| Formula | Space group | Case | Theory | Remark | Result |
|---|---|---|---|---|---|
| Th diffusion along the Ir(111)/N-terminated WC-type TaN(0001) coincidence interface | - | lattices matched 16:13 by surface cells, in-plane rotation 13.9°, TaN lattice strained to fit by 2.7% and 2.7% | r2SCAN | this method missed its lab check; an idealized interface | segregation energy from its most stable site in bulk Ir (negative if bound) -5.76 eV |
| reaction Ti(N(CH3)2)2Cl2* + SiH3* → Ti(N(CH3)2)2Cl* + SiH3Cl* on Si/Ti-terminated Ti5Si3(0001) | - | - | harmonic transition-state theory on RPBE//rev-vdW-DF2 | the program warned about an electronic state; the barrier may be too low, as DFT didn't follow the whole path; the barrier may be far too high, as the path may not begin at the reactant's lowest pose | log10 of the forward rate constant in s⁻¹ (200 °C, per site at unit coverages) 2.6; log10 of the forward rate constant in s⁻¹ (300 °C, per site at unit coverages) 4.4; log10 of the forward rate constant in s⁻¹ (400 °C, per site at unit coverages) 5.7; log10 of the backward rate constant in s⁻¹ (300 °C, per site at unit coverages) 4.2 |
| the reaction Ta(CH3O)4N* → Ta(CH3O)4* + N* on N-terminated ε-TaN(10-11) | - | - | r2SCAN+rVV10//rev-vdW-DF2 | this method puts whole depositions too far uphill | reaction energy (each species adsorbed separately) -0.11 eV |
| a-InGaZnO4 (cooling rate 270 K/ps) | - | O atom (neighbours Ga at 1.87 Å (which has 4 O), Zn at 1.95 Å (4 O), Zn at 2.01 Å (5 O), Zn at 2.43 Å (5 O)), quenched sample no. 6, free of defects, convolved with a 1 eV broadening function, energies calibrated on the observed peak of ZnO | LAK with a full core hole on r2SCAN geometries | such values missed their lab check; a learned potential made the glass | onset of the O K-edge absorption (where the cross-section reaches 0.25 Mb) 532.15 eV; centroid of the O K-edge absorption (over 528 to 548 eV) 538.35 eV; peak energy of the O K-edge absorption (1st of 2 peaks) 534.8 eV; peak energy of the O K-edge absorption (2nd of 2 peaks) 541.4 eV |
| 2H-WS2 | P63/mmc | C on S's site next to N on S's site, 2H polytype, at the measured lattice, charge -1, C3v symmetry, local vibrational mode: the 4th highest of 4, shared by the defect's C and N | r2SCAN | may lie within the host's longitudinal optical band | harmonic wavenumber 467 cm-1; harmonic wavenumber (¹⁵N in place of ¹⁴N at the defect's N) 462 cm-1; harmonic wavenumber (¹³C in place of ¹²C at the defect's C) 463 cm-1 |
| Nb substituting for one Ni atom at a depth of 5.0 Å in Ni/Si-terminated NiSi(010) | - | lattice parameters b < a < c | BEEF-vdW on rescaled rev-vdW-DF2 geometries | the same calculation in rev-vdW-DF2 missed its lab check on pure metals | substitution energy (Nb taken from solid Nb, Ni returned to ferromagnetic solid Ni) 1.84 eV |
| amorphous gallium-zinc oxide (5:1 Ga:Zn) | - | O atom (bonded to 3 Ga at 1.89 to 1.97 Å), sample 4, generated by quenching, no defect introduced | r2SCAN with semicore states | such values missed their lab check; a learned potential made the glass; the sign means little, as η is near 1 | quadrupole coupling C_Q of ¹⁷O -4.36 MHz |
| gas-phase reaction (MgBr2)2 → 2 MgBr2 | - | - | CCSD(T)//ωB97X-D3(BJ) | not checked against measurements | bond dissociation energy at 0 K 1.66 eV |
| HfZrO4 | Pc | N on O's site next to N on O's site, polar orthorhombic phase, Hf and Zr in alternate (001) planes, charge -1, spin 1/2, on the O site with 2 Hf and 1 Zr at a mean 2.11 Å and the O site with 2 Hf and 2 Zr at a mean 2.19 Å, about C1 symmetry, nucleus: Zr with 5 O at 2.06 to 2.29 Å and 2 N at 2.09 to 2.21 Å, 2.21 Å from the atom with the most spin | r2SCAN on HSE06 geometries | this charge is never the stable one; the isotropic part is numerically unsure by about 3 MHz; the isotropic part lacks core polarization; in a test radical the isotropic part was over 25% off the all-electron value | isotropic ⁹¹Zr hyperfine coupling a 14.3 MHz |
| W | Pm-3n, no. 223 | S–vacancy complex, ground-state W vacancy site, 8 W around S, vacancy formation counted, S reference gas-phase S2 | RPBE on rescaled r2SCAN geometries | not checked against measurements | solution energy (without zero-point energy) 1.67 eV; solution energy (with zero-point energy from r2SCAN) 1.70 eV |
| AlH(CH3) adsorbed on Al/Ni-terminated NiAl(110) precovered with 3.2 PF3 per nm² | - | 0.94 nm² cell | optB88-vdW//rev-vdW-DF2 | the same calculation in rev-vdW-DF2 missed its lab check on clean surfaces | formation energy (against Al(s) and CH4(g)) -0.76 eV; change in adsorption energy from the clean surface (positive if weaker) -0.22 eV |
| SiCl4 on PF3-precovered (2.9 nm⁻²) Ni-terminated δ-Ni2Si(100), b<a<c | - | A = 1.05 nm² | optB88-vdW//rev-vdW-DF2 | the same calculation in rev-vdW-DF2 missed its lab check on clean surfaces | adsorption energy (negative if bound) -0.90 eV; change in adsorption energy from the clean surface (positive if weaker) 0.09 eV |